DFT results

orthorhombic ordered Si0.5Ge0.5 (Pmm2, No. 25), (001)-plane biaxial strain: -1.5% / DFT-LDA / lowest optical phonon at the zone centre (negative if imaginary): 69.37 cm⁻¹
CaSrMn2O6 (P4/mmm) / DFT (PBE) (remark: not the ground state) / density: 5.021 g/cm³ / mean distance to the nearest neighbour: 2.052 Å / lattice constant a: 3.808 Å / lattice constant c: 7.606 Å / mean distance from the Mn site to its 6 nearest neighbours: 1.904 Å
trigonal ordered Cd2Ge0.5Si0.5O4 (P3m1, No. 156) / AM05 / hole mass (harmonic mean over directions): 1.426 m_e
1T-VTe2 (P-3m1, No. 164) / DFT (PBE) (remark: doubtful) / mean Fermi velocity: 3.236 10⁵ m/s
wurtzite InSb (P6_3mc, No. 186) / DFT (PBEsol) / bulk modulus: 43 GPa; vs lab value: InSb (zincblende, F-43m): bulk modulus = 47.4 GPa
monoclinic MgZn2S3 (Cc, No. 9), sheared by +3.6% between the [001] and [010] axes / DFT-LDA / mean electron mass: 0.20 m_e
hexagonal LaH2F (P6/mmm, No. 191), [11-20] axis strained uniaxially by +0.8% / DFT (r2SCAN) / computed band gap: 2.80 eV
monoclinic ZrTaTi2Ge2Si6 (C2, No. 5) / DFT (r2SCAN) / volume: 15.2 Å³/atom